DFT results

the Au₂GaTe₃ (010) surface (space group Cc) (13.1 Å film) was studied in GGA-PBEsol, where its workfunction equals 4.91 eV. Co₃CuAl₂ (space group P3m1) was studied in GGA-PBEsol, where its average volume per atom equals 11.6 Å^3/atom. Within r2SCAN meta-GGA, the point defect As_Se (next to 1 Ti and 2 Zr) in ordered Zr₀.₅Ti₀.₅Se₂ (space group P2/m) (1 in 16) (remark: doubtful: it includes the strain energy of another functional's geometry) is found to have a substitutional energy of 1.98 eV. IrAgBi2O8 (space group P2/m) was studied in GGA-PBEsol, where its average DOS within approximately ±0.4 eV of the Fermi level equals 0.449 states/eV per atom. Within r2SCAN meta-GGA, the point defect V_Ga⁰ in GaAlNP (space group P3m1) (36-atom cell, from the pure elements) is found to have a formation energy E_f of 3.43 eV. Within GGA-PBEsol, a neutral Te vacancy (next to 3 Mg and 1 Zn) in MgZn2Se2Te (space group P3m1) (48-atom cell, from the pure elements) is found to have a formation energy E_f of 2.41 eV. the Ag₃AsSe₄ (100) surface (space group Pmn2₁) (4.0 Å film) was studied in DFT-LDA (remark: doubtful: it includes the strain energy of another functional's geometry), where its surface energy equals 0.50 J/m². Within rVV10, the point defect P_S in YCu₂Sb₂S₂O₄ (space group I4/mmm) (1 in 8) is found to have an average DOS within approximately ±0.4 eV of the Fermi level of 0.323 states/eV per atom. the Mg₂RuH₆ (111) surface (space group Fm3̄m) (3.8 Å film) was studied in r2SCAN meta-GGA, where its E_vac − E_CBM equals 1.64 eV. Within HISS, LiBa₂CuP₂ (space group P6̄m2) is found to have a theoretical E_g (direct) of 1.510 eV and a m_h* (harmonic average over directions) of 0.248 m0. Within MS0, a sheet of GeI₂ (space group P6₃mc) (1 layer) is found to have an E_vac − E_CBM of 3.58 eV. Within DFT-LDA, the TaN (110) surface (space group I4₁md) (17.4 Å film) is found to have an E_vac − E_CBM of 3.09 eV. Within SCAN+rVV10, the InSbTe₂ (101̄0) surface (space group R3̄m) (3.8 Å film) is found to have a workfunction of 4.85 eV. Within GGA-PBEsol, ordered Hf₀.₂₅Zr₀.₇₅NiGe (space group Pm) is found to have an average volume per atom of 15.2 Å^3/atom. Within HSE12s, the HfTa₄Si₃ (101) surface (space group I4/mcm) (11.3 Å film) is found to have an average DOS within approximately ±0.2 eV of the Fermi level of 0.459 states/eV per atom. Ba5Sb3 (space group P63/mcm) was studied in MS0, where its average DOS within approximately ±0.4 eV of the Fermi level equals 0.383 states/eV per atom. Within GGA-PBEsol, the Co₂PtNi₃ (0001) surface (space group R3̄m) (18.5 Å film) is found to have a surface energy of 1.90 J/m². Within optPBE-vdW, the point defect Si_C (next to 3 Ta and 3 V) in TiTa₂VC₃ (space group R3m) (1 in 12) (remark: doubtful: the average over energy may be far from the value at the Fermi level itself, and can even change the other way) is found to have an average DOS within approximately ±0.4 eV of the Fermi level of 0.567 states/eV per atom. Within r2SCAN meta-GGA, the point defect Sn_Bi (9-fold site) in Sr₂Bi₃ (space group C2/m) (1 in 15) is found to have an average DOS within approximately ±0.4 eV of the Fermi level of 0.383 states/eV per atom. LaAlB2O6 (space group R-3) was studied in r2SCAN meta-GGA, where its cell length a equals 4.804 Å and its c equals 15.83 Å. C54-TiSi₂ was studied in GGA-PBEsol, where its average DOS within approximately ±0.2 eV of the Fermi level equals 0.366 states/eV per atom. The point defect V_W⁰ in Ti₂WCu (space group P4/mmm) (32-atom cell, from the pure elements) was studied in MACE-MPA-0 (machine-learned potential), where its formation energy E_f equals 1.89 eV. Ga substituting for Sn in Zr5SnGe2 (space group Fmmm) (1 in 4) was studied in HSE12s, where its average DOS within approximately ±0.4 eV of the Fermi level equals 0.784 states/eV per atom. The point defect Sb_Si in BaAg₂SiSTe₃ (space group Cm) (1 in 4) was studied in optB88-vdW (remark: doubtful: it includes the strain energy of another functional's geometry), where its substitutional energy equals 1.32 eV.